Computed values

* decomposition of surface-bound MoO2Cl2 to surface-bound MoO2Cl and Cl on Mo(110) with 7.1 coadsorbed CO per nm², periodic surface cell of 1.12 square nanometres: rev-vdW-DF2 (remark: this method missed its lab check on clean surfaces' barriers; it may split as it lands) activation barrier from the adsorbed reactant 0.10 eV
* the reaction cyclo[CH2CH2CH2CH2CH2]* → cyclo[CH2CH2CH2CH2CH]* + H* on Al-terminated Ni2Al3(10-11): RPBE//rev-vdW-DF2 (remark: the reactant is unbound in this method, so this means little) activation barrier from the adsorbed reactant 1.11 eV
* Me-amd loss from adsorbed Al(Me-amd)(C2H5)2 on Al-terminated NiAl(100), giving adsorbed Al(C2H5)2 and adsorbed Me-amd, Me-amd: N,N'-dimethylacetamidinate: r²SCAN+rVV10//rev-vdW-DF2 (remark: the same calculation in rev-vdW-DF2 missed its lab check; a bond is so stretched that an adsorbate may be little more than its pieces) activation barrier from the adsorbed reactant 0.88 eV
* splitting of CHCHCH* into C2H2* and CH* on the (010) face of NiSi terminated by nickel and silicon (b the shortest axis, c the longest): r²SCAN+rVV10//rev-vdW-DF2 (remark: the same calculation in rev-vdW-DF2 missed its lab check; the barrier may be too low, as DFT didn't follow the whole path) activation barrier from the adsorbed reactant 0.98 eV
* HF(ads) → F(ads) + H(ads) on Si-terminated HfSi(210) in the b < c < a axis setting: optB88-vdW//rev-vdW-DF2 (remark: the same calculation in rev-vdW-DF2 missed its lab check) activation barrier from the adsorbed reactant 0.03 eV, energy of the transition state relative to the gas-phase reactant -0.62 eV
* decomposition of surface-bound SiClCH3 to surface-bound CH3 and SiCl on silicon-terminated Mo5Si3(110): RPBE//rev-vdW-DF2 activation barrier from the adsorbed reactant 1.66 eV
* the reaction (EtCp)* → cyclo[C(CHCH3)CHCHCHCH]* + H* on Rh(100): rev-vdW-DF2 (remark: this method missed its lab check) activation barrier from the adsorbed reactant 0.23 eV
* fragmentation of adsorbed SiHCl3 into adsorbed SiCl3 and one hydrogen adatom on the Si-terminated (111) face of C54 TiSi2 precovered with bromine at an areal density of 8.8 atoms/nm², periodic surface cell of 1.36 square nanometres: RPBE//rev-vdW-DF2 (remark: the surface itself rearranges; the layer has a lower arrangement that the search missed; the search may have missed a lower arrangement of the layer; may include a further rebuilding of the surface; the layer is metastable; the reactant is unbound in this method, so this means little) activation barrier from the adsorbed reactant 2.23 eV